When Tl2PbI4 (space group C2/m) is calculated with r2SCAN+rVV10 shifted to the HSE06 gap, the refractive index at long wavelengths is 2.50, the electronic permittivity is 6.25, the refractive index at 589 nm is 2.74, the birefringence at long wavelengths is 0.088, the birefringence at 589 nm is 0.114 and the onset of direct absorption at 1 per μm is 2.77 eV.